[SevenNet-0 (machine-learned potential)] Au5Cu8Pd (Cmmm, orthorhombic): formation energy from the elements = 0.0 eV per atom
[DFT (PBEsol)] CoFe2Ni(11-20) surface (R3m, rhombohedral), slab thickness = 6.2 Å (remark: doubtful: the cells may differ in a second way, such as a distortion that only some of them made, so their differences needn't come from the stated change): density of states within about 0.2 eV of the Fermi energy = 1.173 states/eV per atom, spin polarisation of the electronic states near the Fermi level = -61.69 %
[r2SCAN meta-GGA] BiLu3O3 (C2/m, monoclinic), Sn-for-Bi substitution, 1/4 substitution: cell length a = 12.96 Å, unit cell dimension b = 3.689 Å, lattice constant c = 11.69 Å, ⟨d⟩ from the doped site to its 21 NNs = 3.543 Å, volume change per atom = 0.213 %
[SevenNet-0 (machine-learned potential)] Sr4Ca2SSe3Te2 (C2/m): B0 = 39 GPa
[DFT (PBEsol)] B4Mn(0 1 0) surface (Pnnm, orthorhombic), slab thickness = 10.7 Å: highest spin magnetic moment among all atomic sites = 0.474 μB
[r2SCAN meta-GGA] BInTi2Zr (P2/m, monoclinic), Hf-for-Zr substitution, 1/6 substitution: ΔE_sub = 0.1 eV
[DFT (PBEsol)] ClPrTe (P4/nmm, tetragonal), Se-for-Cl substitution, Se doping level: 12.5%: cell length a = 4.409 Å, lattice constant c = 8.090 Å, ⟨d⟩ from the doped site to its 8 NNs = 3.030 Å, volume change per atom = 0.059 %
[HISS] RuIrCo3 (Imm2), (010) surface, 7.1 Å film: net magnetization = 1.8 μB/atom
[DFT-LDA] PSb3Te4Y8 (R-3m, rhombohedral), neutral vacancy on the Sb sublattice, supercell of 32 atoms: density of states within about 0.4 eV of the Fermi energy = 0.466 states/eV per atom
[DFT-LDA] Al2IrMn2PtRh2 (P-4m2, tetragonal): density of states within about 0.4 eV of the Fermi energy = 0.445 states/eV per atom, spin polarisation of the electronic states near the Fermi level = 35.39 %, highest spin magnetic moment among all atomic sites = 3.449 μB
[PBEsol+DMFT] FeGe3Ir4La2 (P-4m2, tetragonal), neutral Ge antisite on the Ir site (site 2 of 3), supercell of 30 atoms (remark: not the ground state): largest long-lived d-shell local moment in the paramagnetic state = 2.352 μB, largest unscreened (instantaneous) d-shell local moment = 2.641 μB
[PBEsol+D3(BJ)] Hg2STe(1 1 0) surface (I-42d, tetragonal), slab thickness = 4.4 Å: calculated VBM–CBM gap = 1.4 eV